CrW$_3$Si$_2$C$_6$ (space group No. 156) by PBEsol+SOC -> N(E) within ~0.4 eV of E$_F$ 0.476 states/eV per atom, maximum local spin moment 1.906 Bohr magnetons, maximum absolute m$_{orb}$ over all atomic sites 0.025 Bohr magnetons
SnNi$_5$ (space group No. 65) by DFT (r2SCAN) -> N(E) within ~0.4 eV of E$_F$ 0.939 states/eV per atom, electron spin polarization in an energy window around E$_F$ -53.27 %, maximum local spin moment 0.545 Bohr magnetons